Simulation summary

Task: estimate the r²SCAN+rVV10 result for the reaction Ta(NMe2)5 → Ta(NMe2)4* + NMe2* (Ta(NMe2)5 = pentakis(dimethylamido)tantalum) at a full inhibitor layer of acetylacetone (enol) (bound by Hacac → C5H7O2* + ½ H2; 2.5 per nm²), less one molecule per cell, on bare Ru(0001) (1.57 nm² cell).
Answer: reacting Ta-N distance at the transition state 3.14 Å and reacting N-Ru distance at the transition state 2.38 Å

Task: estimate the ωB97X-D3(BJ) result for gaseous Si(CH3)3(OC(CH3)(CHC(CH3)(O))).
Answer: dipole moment 4.16 D